Simulation summary

In$_3$PAs$_2$ (No. 186), neutral missing P atom (V$_{\mathrm{P}}$), supercell of 36 atoms by rMS-RPBEl (remark: doubtful) → net spin moment of the cell 0.334 μB, largest spin moment on one atom 0.035 μB